Simulation summary

| compound | space group | functional | calculated VBM–CBM gap [eV] | observed |
|---|---|---|---|---|
| Sr2ZnP2 | Ibam | mBJ | 1.51 | - |
| bismuth oxyfluoride | Pbcm | HSE06@PBE | 4.45 | BiOF (P4/nmm): band gap = 3.4 eV |